DFT results

| Compound | Space group | Theory | Remark | Enthalpy of mixing ΔH_mix from the Cmmm end members Pt3Ir2Al and Pt3Ir2Co [meV per atom] |
|---|---|---|---|---|
| Pt6Ir4AlCo | Amm2 | r²SCAN+rVV10 | not the ground state; doubtful: it includes the strain energy of another functional's geometry | -1.128 |